First-principles data

* hexagonal TaN in P-6m2, germanium replacing nitrogen: DFT (r2SCAN) Bader charge of Ge -1.00 e, magnetic moment of Ge 0 μB, relaxation volume 13.8 Å³, shortest Ge-Ta distance 2.36 Å, shortest Ge-N distance 2.94 Å
* NbN in P-6m2, Ge on Nb's site: DFT (r2SCAN) Bader charge of Ge 0.62 e, magnetic moment of Ge 0 μB, relaxation volume 0.9 Å³, shortest Ge-N distance 2.36 Å, shortest Ge-Nb distance 2.88 Å
* α-quartz GeO2, interstitial hydrogen complexed with a germanium vacancy defect, charge -3, atom: Ge with 5 O at 1.78 to 1.92 Å and 1 Ge at 2.69 Å, 1.9 Å from the defect: DFT (r2SCAN) Bader charge of Ge (ground state) 2.49 e, change in the Bader charge of Ge (from the perfect crystal) -0.03 e